Computed values

1. ferroelectric Pca2_1 ZrO₂(001) film sandwiched between W(110) electrodes under short-circuit conditions, 8 cation planes thick, bcc W strained to fit the film, abrupt single-domain model, polarization counted from cubic fluorite, with 1 O removed for each outermost cation at its top interface, polarized toward the top interface, at the interface that the polarization points away from: r²SCAN+rVV10 (remark: not checked against measurements) areal density of contacts from the film's O to the electrode's W 17.5 per nm², shortest length of contacts from the film's O to the electrode's W 2.04 Å, mean length of contacts from the film's O to the electrode's W 2.17 Å, areal density of contacts from the film's Zr to the electrode's W 28.8 per nm², shortest length of contacts from the film's Zr to the electrode's W 2.95 Å, mean length of contacts from the film's Zr to the electrode's W 3.42 Å